Calculated properties

reaction NiCp(NO)* → Ni(Cp)* + NO* on Al/Ni-terminated NiAl(110) precovered with 12.8 Al per nm², 0.94 nm² of surface per periodic cell | rev-vdW-DF2 (remark: the surface itself rearranges) | breaking Ni-N bond distance at the TS: 2.80 Å | ν_imag of the transition state (magnitude, slab frozen): 63 cm^-1 | ZPE(TS) − ZPE(reactant state): -0.01 eV
reaction NiCp(NO)* → Ni(Cp)* + NO* on Ni-terminated δ-Ni2Si(100) (axes b < a < c) precovered with 7.6 H per nm², 1.05 nm² of surface per periodic cell | rev-vdW-DF2 (remark: the layer rearranges into a higher form than its reference, and a lower one may exist) | breaking Ni-N bond distance at the TS: 3.19 Å | ν_imag of the transition state (magnitude, slab frozen): 45 cm^-1 | q_Bader(ads) at the TS: -0.35 e | ZPE(TS) − ZPE(reactant state): -0.03 eV
the reaction Ni(CH3N(CH3)CH2C(CH3)O)(dmap)* → Ni(dmap)* + CH3N(CH3)CH2C(CH3)O* on Al-terminated Ni2Al3(10-11), dmap: 1-dimethylamino-2-propoxide | rev-vdW-DF2 | breaking Ni-N bond distance at the TS: 3.15 Å | ν_imag of the transition state (magnitude, slab frozen): 207 cm^-1 | q_Bader(ads) at the TS: -4.04 e | ZPE(TS) − ZPE(reactant state): -0.10 eV